We ran rev-vdW-DF2 on the reaction Ir(CH2CHCH2)(CO)3* → Ir(CH2CHCH2)(CO)2* + CO* on Ir(211) precovered with 2.2 CH2CHCH2 per nm² (1.82 nm² cell) and found that its Ir-C bond length in the transition state (breaking bond) is 2.40 Å, its modulus of the imaginary harmonic frequency of the transition structure on a rigid slab is 127 1/cm, its net QTAIM charge on the adsorbate in the transition state is -0.82 e and its ZPVE correction to the forward barrier height is -0.05 eV.